Calculated properties

compound	symmetry	system	theory	remark	result
Ni3Al (trinickel aluminide)	No. 221	C_i migration	PBEsol + harmonic transition-state theory on rescaled r2SCAN geometries and vibrations	not checked against measurements; run without spin, though r2SCAN would give the crystal moments	common logarithm of the diffusion constant in m² s⁻¹ at 100 °C -45.4; common logarithm of the diffusion constant in m² s⁻¹ at 400 °C -27.5; common logarithm of the diffusion constant in m² s⁻¹ at 800 °C -19.2; apparent activation energy of the diffusion coefficient at 400 °C 2.98 eV; log10 D0 (D0 in m²/s, T = 400 °C) -5.2
single gas-phase pair of neutral Br and Ba atoms	-	lowest state found, impact parameter b = 0, vs. Ecm	scalar-relativistic ωB97M-V	not checked against measurements	closest-approach distance at 1 eV 2.107 Å; closest-approach distance at 3 eV 2.023 Å; closest-approach distance at 10 eV 1.834 Å; closest-approach distance at 30 eV 1.575 Å; closest-approach distance at 100 eV 1.245 Å; closest-approach distance at 300 eV 0.950 Å
an interstitial H2 molecule in amorphous In-Ga oxide (In:Ga = 1:1)	-	mean over sites beside voids	DD-PBE0 + transition-state theory with r2SCAN prefactors	a learned potential made the glass; not checked against measurements	log10 of the lowest-barrier hop rate per second, H2 → H on metal + hydroxyl, charge 0, 100 °C 4.9; log10 of the lowest-barrier hop rate per second, H2 → H on metal + hydroxyl, charge 0, 250 °C 7.0; log10 of the lowest-barrier hop rate per second, H2 → H on metal + hydroxyl, charge 0, 400 °C 8.1
otherwise H-covered 4H-SiC(000-1) with bilayer steps	-	reaction AlCl3(g) → AlCl2* + Cl* (dissociative adsorption; AlCl2 goes to the Si atom and Cl to the C atom) at an atom of a step's edge and a top atom bonded to it (bare Si and bare C), 2.62 nm² cell	HSE06-D3(BJ)//r2SCAN+rVV10 with a ωB97M-V cluster correction	r2SCAN+rVV10 missed its lab check on barriers	activation energy from the adsorbed state 3.44 eV; transition state energy with respect to the isolated reactants -0.09 eV; reverse activation barrier Ea(rev) 1.07 eV
breakdown of CH3CC already adsorbed on ruthenium (0001) into CH3C* and adsorbed C	-	-	r2SCAN+rVV10//rev-vdW-DF2	not checked against measurements	surface reaction energy ΔE, each adsorbate in its own cell -0.43 eV
InGaZnO4 in the amorphous phase	-	Ga atom (with a share of the trapped electrons; neighbours O at 1.84, 1.87, 1.90 and 1.91 Å; nearest metal In at 3.07 Å; 2.26 Å from the defect) at an O vacancy (charge 0; the missing O was bonded to 1 In, 1 Ga and 1 Zn; nearest metals In at 1.8 Å, Zn at 1.9 Å, Ga at 2.3 Å, In at 2.9 Å and In at 3.5 Å)	r2SCAN ΔSCF	not checked against measurements; a learned potential made the glass	ΔEB(Ga 2p) with respect to the pristine-film Ga average 0.34 eV
elemental silicon-I	-	substitutional Cr impurity (CrSi), neutral charge state, spin magnetic moment 2 μB	DFT-HSE06	from a small supercell, whose images affect the defect strongly	nearest-neighbor Cr–Si distance (4 Si atoms) 2.43 Å; Cr–Si stretching force constant for the 4 nearest Si neighbors 6.7 eV/Å²
SiMe2Cl2 adsorbed on β-Si3N4(0001) with 6.0 NH2 and 6.0 NH per nm²	-	0.67 intact molecules per nm²	r2SCAN+rVV10	-	q_ads (Bader, net) -0.01 e; VL shift upon adsorption 0.41 eV
Pt(111) (clean) vs. a-SiO2 (4.1 OH nm⁻²)	-	initial uptake of MoO2Br2 with no inhibitor, under 10 Pa of precursor	transition-state theory on rev-vdW-DF2//r2SCAN+rVV10 (no better than guessing on published processes)	this method missed its lab check on sticking probabilities; first steps on ideal surfaces, not a film's selectivity; one patch of a glass that a learned potential made; the limits are for a further step that takes 1 s or no time; the slab has a lower form; this approach missed its lab check on selectivity	lower bound on the uptake rate on Pt(111) relative to that on SiO2 at 250 °C, as log10 3.3; lower bound on the uptake rate on Pt(111) relative to that on SiO2 at 400 °C, as log10 0.7; lower bound on the uptake rate on Pt(111) relative to that on SiO2 at 550 °C, as log10 -1.6; upper limit of the common logarithm of the uptake rate on Pt(111) divided by that on SiO2, 250 °C 6.5; upper limit of the common logarithm of the uptake rate on Pt(111) divided by that on SiO2, 400 °C 6.0; upper limit of the common logarithm of the uptake rate on Pt(111) divided by that on SiO2, 550 °C 5.3
intermediate minimum on the potential energy surface for the gas-phase ligand exchange SnCl2 + BH3 → SnHCl + BH2Cl	-	singlet, with both the reactant and the product bonds	ωB97M-V//ωB97X-D3(BJ)	not checked against measurements	enthalpy at 298 K with respect to the infinitely separated reactants -74.5 kJ mol⁻¹
wurtzite Al0.75Sc0.25N with La on 8.33% of the cation sites	-	(0001) film at -1% biaxial strain, one quasi-random Al32Sc12La4N48 cell	DFT-r2SCAN	not checked against measurements	static dielectric constant perpendicular to c at fixed strain 10.75; static dielectric constant along c at fixed strain 14.31
the aqueous cleavage of the Y-O bond of Y(OH)F(H2O)-OY(OH)2(H2O) (a cluster model of Y2O3) by H2O2 (keeping its O-O bond)	-	3 further explicit waters, etchant at 1 mol/L, an alternative to the lowest path found, a path on which the metal first binds the new group	r2SCAN-D4/SMD//B3LYP-D4	this method missed its lab check; the metal has fewer neighbors than in many solids, so may react far more easily than its film; the metal may hold too few waters; ωB97M-V's barriers on metals are below measured ones; forms with a further bridge, which can be much lower, were left out	maximum Gibbs energy rise from the reactants or any minimum to a later transition state at 25 °C 36.9 kJ mol⁻¹
bare Mo(110)	-	Si atom (in C2H6Si; bonded to 2 C, and to 3 Mo of the surface) of the adsorbed product of the step SiMe3* → SiMe2* + Me* (earlier: SiMe3(NMe2) dissociates at its bond to NMe2), coverage 0.89 per nm²	r2SCAN on r2SCAN+rVV10 geometries	the product may have lower forms	Bader charge on Si in the ground state 1.01 e; atoms-in-molecules (AIM) charge on Si with the core vacancy present and its charge counted 0.25 e; core-hole-induced increase in the adsorbate's Bader electron count (overestimates CT) 1.16
adsorbed CH2CHOH on Pt(111)	-	-	detailed balance with unit sticking on r2SCAN+rVV10//rev-vdW-DF2	the same calculation in rev-vdW-DF2 missed its lab check on binding energies	log10(k_des/s⁻¹) at 200 °C -1.1; log10(k_des/s⁻¹) at 300 °C 2.1; log10(k_des/s⁻¹) at 400 °C 4.3
α-GeSe	Pnma	Na on Ge's site	r2SCAN+rVV10 with HSE06 band edges	this method missed its lab check	max. stable charge state q 0.00 e; q_min (lowest stable charge state) -1 e
hydroxyl-terminated α-Al2O3(0001) at a bridging OH coverage of 15.3 nm⁻²	-	F atom (bonded to Ti; one of 2 alike) of intact adsorbed TiF4, at a coverage of 0.73/nm²	PBEsol ΔSCF on r2SCAN+rVV10 geometries	its lab check passed, but had no case like this	binding energy Eb of the fluorine 1s level with respect to the vacuum level of the surface without adsorbates (calibrated to one measured line) 689.45 eV
ZnRh	No. 221	-	DFT-PBEsol	not checked against measurements	Fermi surface area (both spin channels included) 42.4 Å⁻²; Fermi velocity averaged over the Fermi surface 7.52 ×10⁵ m/s; density of states at the Fermi level 0.560 states/(eV atom)
amorphous In-Ga-Zn oxide (In:Ga:Zn = 1:1:2)	-	O atom (bonded to 1 Ga and 3 Zn; 2.61 Å from the defect) at interstitial H (charge -1; as H on metal; nearest metals Ga at 1.6 Å, Zn at 1.9 Å, Zn at 2.3 Å, In at 3.0 Å and Zn at 3.2 Å)	LAK on r2SCAN geometries	such values missed their lab check; a learned potential made the glass; usually not the lowest form at this charge; includes a lasting rearrangement of the glass	oxygen-17 quadrupolar coupling C_Q -4.17 MHz
gas-phase reaction FeCpH(CO)2 → FeCpH(CO) + CO	-	-	ωB97M-V//PBE0-D3(BJ)	this method missed its lab check; unsure, as CCSD(T) disagrees	DH_298 (bond dissociation enthalpy) 148.1 kJ mol⁻¹; free energy change ΔG for the reaction at 298 K, 1 bar 94 kJ mol⁻¹; free energy change ΔG for the reaction at 500 K, 1 bar 56 kJ mol⁻¹; free energy change ΔG for the reaction at 700 K, 1 bar 19 kJ mol⁻¹
gaseous PMe2(OtBu)	-	name: (tert-butoxy)dimethylphosphine	ωB97M-V//ωB97X-D3(BJ)	-	E(cation, optimized) − E(cation, neutral geometry) -0.78 eV
La4C2Cl5	No. 71	a is the shortest and c the longest lattice vector	DFT-r2SCAN	without dispersion, so weakly bound layers or chains may lie too far apart	a-axis lattice constant 3.966 Å; lattice constant b 7.977 Å; c 17.443 Å
gas-phase ion-pair formation e⁻ + BCl2(OMe) → BCl(OMe)⁺ + Cl⁻ + e⁻	-	-	B2GP-PLYP-D3(BJ)//ωB97X-D3(BJ)	not checked against measurements	thermodynamic threshold (T = 0 K) 8.07 eV
amorphous In-Ga-Zn-O (In:Ga:Zn = 4:1:1)	-	In atom (bonded to 5 O and 1 H; to 5 O without the defect; 2.02 Å from the defect) at interstitial H (charge -1; as H on metal; nearest metals In at 1.8 Å, In at 2.0 Å, In at 2.4 Å, In at 3.2 Å and In at 3.6 Å)	LAK on r2SCAN geometries	such values missed their lab check, which had only other elements; a learned potential made the glass; the structure isn't a minimum in HSE06; usually not the lowest form at this charge; includes a lasting rearrangement of the glass	¹¹⁵In C_Q 279 MHz
monoclinic hafnium dioxide	-	As incorporated on the Hf sublattice (AsHf), overall spin moment 0 μB when the defect charge is +1, 1 μB when it is 0	HISS	one charge is never the lowest (negative U); such barriers missed their lab check, and real ones can be far lower	Marcus activation energy for electron capture by the defect in charge state +1 0.05 eV
amorphous SiO2 with 4.1 OH/nm²	-	reaction O-[C4H12NSi]* + HfCp(OMe)3 → O-Hf(C5H5)(OMe)2* + [C4H12NSi]OMe (HfCp(OMe)3 = (cyclopentadienyl)trimethoxohafnium) at a full inhibitor layer of bis(dimethylamino)dimethylsilane (bound by SiMe2(NMe2)2 + H* → SiC4H12N* + C2H7N; 2.1 per nm²), simulation cell cross-section 1.45 nm²	ωB97M-V//r2SCAN+rVV10	not checked against measurements; one patch of a glass that a learned potential made; the slab has a lower form	energy of the adsorbed products relative to the separated reactants -0.25 eV
decomposition of surface-bound SiHCl3 to surface-bound SiCl3 and hydrogen adatom on Co(0001)	-	-	RPBE//rev-vdW-DF2	the path may rise further; it probably has a faster way to split; only an estimate, as no saddle converged; further bonds break past the saddle; the reactant is unbound in this method, so this means little	activation energy from the adsorbed reactant 0.94 eV
diamond C(111):H surface (one H per top-layer C)	-	band of the bend of CH bonded to three C (mixed with the motion of the slab's own bonds; 32 modes per cell), supercell cross-section 0.9 nm²	rev-vdW-DF2	not checked against measurements	per-cell infrared absorption intensity for light polarized normal to the surface 0.0 km/mol
amorphous Si2N2O with 1.7 × 10¹⁴ NH2/cm², 3.4 × 10¹⁴ OH/cm² and 3.4 × 10¹⁴ NH/cm²	-	etch step (*NH)2(*O)Si(OH) + HCl(g) → (*NH)(*O)SiCl(OH) + *NH2 (HCl breaking the Si-N back bond), Si center, neighbors before reaction O (1.62 Å), O (1.66 Å), N (1.70 Å) and N (1.73 Å), scission of the 1.73 Å bond, 1.18 nm² cell	rev-vdW-DF2//r2SCAN+rVV10	r2SCAN+rVV10 missed its lab check on barriers; a higher saddle may lie on the way; a proton is already shared or passed in the adsorbed state; its edge-sharing tetrahedra may be unusually reactive; one patch of a glass that a learned potential made; one site of one small amorphous model; the saddle covers only a later part of the step; the surface is metastable, as it has a lower form	activation energy from the adsorbed state 0.82 eV
wurtzite ZnO with Mg on 50% of the cation sites	-	(0001) film at +3% biaxial strain, one quasi-random Zn24Mg24O48 cell	r2SCAN+rVV10	not checked against measurements	unit-cell parameter a 3.345 Å; lattice parameter c 4.890 Å
Ag at the Σ5 (001) twist grain boundary in fcc Cu	-	substituting on the most compressed Cu site, one solute atom per 0.64 nm²	DFT-r2SCAN	this method missed its lab check	ΔE_seg (bulk Cu substitutional reference, negative = exothermic segregation) 0.01 eV
gas-phase dissociation Mg(thd) → Mg + thd	-	thd: 2,2,6,6-tetramethyl-3,5-heptanedionato	ωB97M-V//ωB97X-D3(BJ)	not checked against measurements	dissociation energy at 0 K 3.17 eV
single gas-phase pair of neutral Ag and Hg atoms	-	lowest electronic state found, relative to the separated-atom limit	scalar-relativistic MP2	not checked against measurements	energy relative to the separated atoms at R = 0.9 Å 488.8 eV; energy relative to the separated atoms at R = 1.1 Å 203.2 eV; energy relative to the separated atoms at R = 1.2 Å 133.5 eV; energy relative to the separated atoms at R = 1.3 Å 88.36 eV; energy relative to the separated atoms at R = 1.4 Å 58.31 eV; energy relative to the separated atoms at R = 1.5 Å 37.85 eV